Mo2In2C (P63/mmc) | PET-OMat-S (machine-learned potential) | energy of formation: -0.03 eV per atom
Ba4CuAuAs2 (P4/mmm) | HSE06 | energy of formation: -0.88 eV per atom
UO3 (P6/mmm) | rVV10 | energy of formation: -3.19 eV per atom [observed: UO3 (orthorhombic): formation enthalpy -1223.8 kJ/mol (298 K)]
Ta7Ag6 (R-3m) | r²SCAN (remark: doubtful: it includes the strain energy of another functional's geometry) | energy of formation: 0.45 eV per atom
Ta2Sb2SO (P-1) | BEEF-vdW (remark: doubtful: it includes the strain energy of another functional's geometry) | energy of formation: -0.64 eV per atom
AuPd2InSn4 (P-3m1) | HSE06 | energy of formation: -0.34 eV per atom
YAlPAs (Cm) | r²SCAN | energy of formation: -0.98 eV per atom
ScZr4TiGe4 (P4/m) | revTPSS (remark: doubtful: it includes the strain energy of another functional's geometry) | energy of formation: -0.92 eV per atom
Cr6IrRh (Pm-3) | PET-OMat-S (machine-learned potential) | energy of formation: -0.01 eV per atom
In2Si2O7 (C2/m) | TPSS | energy of formation: -2.32 eV per atom
TiSn2S6 (R-3) | HSE06+D3(BJ) (remark: doubtful: it includes the strain energy of another functional's geometry) | energy of formation: -0.83 eV per atom
Ba2GaO3Br (P4/nmm) | MACE-MPA-0 (machine-learned potential) | energy of formation: -2.43 eV per atom
YTiCl6 (Fm-3m) | LDA | energy of formation: -2.13 eV per atom
TaRh2 (Cmcm) | PBEsol | energy of formation: -0.54 eV per atom
Ag2HgSiS2Te2 (C2) | TPSS (remark: doubtful: it includes the strain energy of another functional's geometry) | energy of formation: -0.15 eV per atom
In4AlPAs4 (Imm2) | TPSS (remark: doubtful: it includes the strain energy of another functional's geometry) | energy of formation: -0.26 eV per atom
NbRu2Ni (P4/mmm) | OFR2 (remark: doubtful: it includes the strain energy of another functional's geometry) | energy of formation: -0.22 eV per atom
Ga4BP5 (I-4m2) | LAK | energy of formation: -0.41 eV per atom
Ni6Al5Ga (Cmmm) | r²SCAN+rVV10 | energy of formation: -0.62 eV per atom
Ba4CaO5 (I4/m) | HSE06 | energy of formation: -2.59 eV per atom
Y2Rh4In3 (P-3m1) | PBEsol | energy of formation: -0.60 eV per atom
Ni4Au3 (I4/mmm), spins ferromagnetic | r²SCAN+rVV10 | energy of formation: 0.10 eV per atom
Ag2HgGeS2Se2 (Fmm2) | HSE06 | energy of formation: -0.29 eV per atom
NbCo2Pb (Fm-3m) | LDA | energy of formation: 0.13 eV per atom